Formula & Space group & Method & Computed least direct gap [eV] \\
\hline
orthorhombic perovskite bismuth indate & Pna21 & hybrid DFT (HSE06) & 4.29 \\